rev-vdW-DF2 run on the reaction chain-C6* → CCCC* + C2* on Ir(111), chain-C6: a chain of bare carbon atoms finished: C–C distance at the transition state (breaking bond) = 2.37 angstrom, magnitude of the imaginary frequency at the transition state in the rigid-slab approximation = 290 cm-1, Q_ads^TS (Bader, net) = -1.23 e, ZPE difference between transition state and initial state = -0.08 eV
rev-vdW-DF2 run on step with initial state cyclo[C(CHC)CCHCHCCH(O)]* and final state CCHCHCC(CHC)CHO* on Ru (10-15) finished: C–C distance at the transition state (breaking bond) = 1.97 angstrom, magnitude of the imaginary frequency at the transition state in the rigid-slab approximation = 500 cm-1, Q_ads^TS (Bader, net) = -1.76 e, ZPE difference between transition state and initial state = -0.09 eV
rev-vdW-DF2 run on CCN* dissociation into CN* and C* on Rh(211) finished: C–C distance at the transition state (breaking bond) = 1.98 angstrom, magnitude of the imaginary frequency at the transition state in the rigid-slab approximation = 276 cm-1, Q_ads^TS (Bader, net) = -0.98 e, ZPE difference between transition state and initial state = -0.05 eV
rev-vdW-DF2 run on CC(O)CHC(C)O* dissociation into CC(O)CHCO* and C* on Mo(111) finished: C–C distance at the transition state (breaking bond) = 2.05 angstrom, magnitude of the imaginary frequency at the transition state in the rigid-slab approximation = 362 cm-1, Q_ads^TS (Bader, net) = -3.65 e, ZPE difference between transition state and initial state = -0.09 eV